Computed values

formula, space group, theory, correction by AFQMC to the cohesive energy [eV per atom]
hexagonal GeO2, -, AFQMC on cohesion (against r2SCAN), 0.05
Tl2HgSnSe4, "I-42m, tetragonal", AFQMC on cohesion (against r2SCAN), 0.13
SrMg2Ga2N4, C2/m, AFQMC on cohesion (against r2SCAN), 0.01
In2SiTe, "I-42d, tetragonal", AFQMC on cohesion (against r2SCAN+rVV10), -0.08
beta-Ge3N4, -, AFQMC on cohesion (against r2SCAN), 0.11
InAs, -, AFQMC on cohesion (against r2SCAN+rVV10), -0.10
Cu2GaAlS4, "I-4, tetragonal", AFQMC on cohesion (against r2SCAN), 0.04
Li4Sr3Si2N6, "C2/m, monoclinic", AFQMC on cohesion (against r2SCAN), 0.02